Simulation summary

Crystal; Case; Method; Remark; Result
hydroxylated wurtzite ZnO(0001), with 5.6 bridging OH per nm²; ordered monolayer of the aminosilane C22H49NSi (O-H* + R-SiMe2(NMe2) → O-SiMe2R* + HNMe2, R = octadecyl), surface density 2.22 molecules per nm², 2 in each cell; r²SCAN+rVV10 on rev-vdW-DF2 geometries; "this kind of calculation missed its lab check; the polar slab has an unscreened field; such changes were mostly too negative"; change in work function after coating, taken as the vacuum-level step with band bending neglected 0.67 eV
bare (111)-oriented rhodium surface; ordered monolayer of C6H6O (R-OH → RO* + ½ H2, R = phenyl), surface density 4.6 molecules per nm², 2 in each cell; r²SCAN+rVV10 on rev-vdW-DF2 geometries; "this kind of calculation missed its lab check; such changes were mostly too negative"; work function shift relative to the uncoated surface -1.33 eV